Simulation summary

At the PBE level, Cs2Al2S3O [R-3m] (remark: doubtful: the cell and its end members may not have kept one structure) shows an energy of mixing ΔE_mix (reference states: CsAlO2 and CsAlS2, both in space group Fd-3m) of -54.62 meV atom⁻¹.
According to r2SCAN, orthorhombic CsAlSO [Imma, No. 74] (remark: doubtful: it includes the strain energy of another functional's geometry) has an energy of mixing ΔE_mix (reference states: CsAlO2 and CsAlS2, both in space group Fd-3m) of -67.17 meV atom⁻¹.
At the PBE level, Cs2Al2SO3 [R-3m] (remark: doubtful: the cell and its end members may not have kept one structure) shows an energy of mixing ΔE_mix (reference states: CsAlO2 and CsAlS2, both in space group Fd-3m) of -50.01 meV atom⁻¹.